Computed values

At the r²SCAN level, the (010) surface of HfPt2Se5Te (Cm) (3.8 Å film) shows a valence band maximum below the vacuum level of 5.62 eV.
At the PBE level, a (010)-oriented ordered GeS0.2Te0.8 surface (Cm, monoclinic) (8.3 Å film) shows a valence band maximum below the vacuum level of 4.82 eV.
At the HSE06@PBE level, an isolated sheet of Pt2SnS3Se3 (Cm, monoclinic) (1 layer) (remark: doubtful) shows a valence band maximum below the vacuum level of 6.03 eV.
According to WC, a (110)-oriented tin monosulfide surface (Pnma, orthorhombic) (3.8 Å film) has a valence band maximum below the vacuum level of 5.08 eV. In experiments on SnS (Pnma), the ionisation energy is 4.71 eV (single crystal, 300 K, XPS).
According to PBE+D3(BJ), a (100)-oriented β-AlGaO3 surface (11.8 Å film) has a valence band maximum below the vacuum level of 6.83 eV.
According to PBEsol, the (100) surface of paratellurite (tellurium dioxide) (9.6 Å film) has a valence band maximum below the vacuum level of 5.69 eV.
According to LDA, a sheet of SnPtS4 (P2/m) (2 layers) has a valence band maximum below the vacuum level of 6.27 eV.
At the HSE06 level, a (11-20)-oriented ordered MgS0.8Se0.2 surface (R3m, rhombohedral) (8.1 Å film) shows a valence band maximum below the vacuum level of 6.95 eV.